DFT results

With r2SCAN meta-GGA, we obtain for tetragonal Pt1 W1 [No. 123] a volume of 15 Å³ per atom.
With DFT (PBE), we obtain for tetragonal Ca1 Ir1 Si1 [No. 129] a volume of 20 Å³ per atom.
Calculations on hexagonal Ba1 Gd1 H6 Rb1 [No. 190] with r2SCAN meta-GGA yield a formation energy of -0.5 eV per atom.
Calculations on tetragonal Si6 Ta5 Zr7 [No. 115] with DFT (PBE) yield a density of 8.54 g/cm³, a cohesive energy of 6.88 eV/atom and a states at Fermi level of 0.54 per eV per atom.
Calculations on monoclinic N3 Ta4 V2 [No. 12] with r2SCAN meta-GGA yield a shear modulus of 154.1 GPa and a Young's modulus of 389 GPa.
Calculations on tetragonal Fe1 Ni1 Pt1 Ti1 [No. 123] with DFT-LDA (remark: the magnetic order is undecided) yield a largest atomic moment of 1.14 μB, a magnetisation of 0.28 T, a size of the spin polarisation at Fermi level of 23 % and a lead of parallel spins over the best other order of 2 meV per magnetic atom.
Calculations on SrEu(CO3)2 [P3m1] with r2SCAN meta-GGA yield a volume of 13 Å³ per atom.
Calculations on LiMnFeO4 [Cm] with r2SCAN+U yield a density of 4.36 g/cm³ and an energy above competing phases of 47 meV/atom.